r²SCAN run on Cu4Ba2GeSb3 (space group C222), As on the Sb site (4-fold site), sublattice concentration 1/9 finished: length of lattice vector a = 6.483 angstrom, unit-cell edge length b = 6.484 angstrom, c lattice constant = 10.65 angstrom, avg. dopant–NN distance (4 neighbors) = 2.506 angstrom, change in average atomic volume = -1.319 %
r²SCAN run on Mn2Rh9Ni (space group P4/mmm), Au substituting for Ni, 1 in 4 (remark: doubtful) finished: length of lattice vector a = 3.793 angstrom, c lattice constant = 11.39 angstrom, avg. dopant–NN distance (12 neighbors) = 2.725 angstrom, change in average atomic volume = 0.973 %
r²SCAN run on Ag2Cu (space group C2/m), Pd substituting for Ag (site 3 of 3), 1 in 24 finished: length of lattice vector a = 4.075 angstrom, unit-cell edge length b = 4.045 angstrom, c lattice constant = 16.80 angstrom, avg. dopant–NN distance (12 neighbors) = 2.876 angstrom, change in average atomic volume = -0.579 %
r²SCAN run on Au2Nb3 (space group I4/mmm), W on the Nb site (next to 2 Au and 12 Nb), 6.67% W substitution finished: length of lattice vector a = 3.389 angstrom, c lattice constant = 15.31 angstrom, avg. dopant–NN distance (14 neighbors) = 3.016 angstrom, change in average atomic volume = -0.592 %
r²SCAN run on SnSi6CGe6 (space group Cm), Bi on the Ge site (site 6 of 6), sublattice concentration 1/18 finished: length of lattice vector a = 16.69 angstrom, unit-cell edge length b = 3.898 angstrom, c lattice constant = 9.501 angstrom, avg. dopant–NN distance (4 neighbors) = 2.712 angstrom, change in average atomic volume = 1.571 %
r²SCAN run on Sn6Ge14As (space group Cm), intermediate pair configuration finished: length of lattice vector a = 7.294 angstrom, unit-cell edge length b = 12.66 angstrom, c lattice constant = 24.34 angstrom, minimum As–As separation = 4.212 angstrom
r²SCAN run on CuNi2Mo (space group P4/mmm), Zn on the Ni site, sublattice concentration 1/16 finished: length of lattice vector a = 2.600 angstrom, c lattice constant = 7.099 angstrom, avg. dopant–NN distance (12 neighbors) = 2.602 angstrom, change in average atomic volume = 0.685 %
r²SCAN run on Ta4Pd (space group Fmmm) finished: length of lattice vector a = 3.413 angstrom, unit-cell edge length b = 4.548 angstrom, c lattice constant = 22.32 angstrom, density ρ = 15.92 g/cm^3, ⟨dNN⟩ = 2.779 angstrom, smallest interatomic separation = 2.742 angstrom
r²SCAN run on Al5Au7 (space group C2/m), Hg on the Al site (12-fold site), sublattice concentration 1/15 finished: length of lattice vector a = 13.26 angstrom, unit-cell edge length b = 3.380 angstrom, c lattice constant = 10.80 angstrom, avg. dopant–NN distance (12 neighbors) = 2.999 angstrom, change in average atomic volume = 2.022 %
PBEsol run on FeRuP2 (space group Pmc2_1), Co on the Fe site, sublattice concentration 1/8 finished: length of lattice vector a = 3.069 angstrom, unit-cell edge length b = 5.942 angstrom, c lattice constant = 5.283 angstrom, avg. dopant–NN distance (6 neighbors) = 2.288 angstrom, change in average atomic volume = 0.201 %
r²SCAN run on Co5Rh3Ru4 (space group P3m1), Pt on the Rh site (site 1 of 3), 8.33% Pt substitution finished: length of lattice vector a = 2.652 angstrom, c lattice constant = 24.94 angstrom, avg. dopant–NN distance (12 neighbors) = 2.665 angstrom, change in average atomic volume = 0.260 %
r²SCAN run on Sn2BaO3 (space group Pca2_1), As on the O site (site 2 of 3), sublattice concentration 1/12 finished: length of lattice vector a = 10.17 angstrom, unit-cell edge length b = 8.619 angstrom, c lattice constant = 5.923 angstrom, avg. dopant–NN distance (2 neighbors) = 2.572 angstrom, change in average atomic volume = 5.899 %
r²SCAN run on Ga2Hf5Sb (space group Fmmm), As on the Sb site, sublattice concentration 1/4 finished: length of lattice vector a = 10.06 angstrom, unit-cell edge length b = 10.07 angstrom, c lattice constant = 12.46 angstrom, avg. dopant–NN distance (10 neighbors) = 2.928 angstrom, change in average atomic volume = -1.187 %
r²SCAN run on Au3O4 (space group P2_1/c), Pt on the Au site (site 2 of 2), sublattice concentration 1/12 finished: length of lattice vector a = 3.953 angstrom, unit-cell edge length b = 9.033 angstrom, c lattice constant = 5.644 angstrom, avg. dopant–NN distance (4 neighbors) = 2.012 angstrom, change in average atomic volume = -0.963 %
r²SCAN run on CuRh2Nb (space group P4/mmm) finished: length of lattice vector a = 3.980 angstrom, c lattice constant = 3.544 angstrom
r²SCAN run on Ga4Ca (space group I4/mmm) finished: length of lattice vector a = 4.323 angstrom, c lattice constant = 10.62 angstrom, density ρ = 5.335 g/cm^3, ⟨dNN⟩ = 2.675 angstrom, smallest interatomic separation = 2.449 angstrom; vs expt.: a = 4.365, c = 10.65 Å (BaAl4 type)